DFT results

With DFT (PBEsol), we obtain for the (001) TiBi4 surface (C2/c, No. 15) (9.0 Å film) a calculated band gap of 0.00 eV.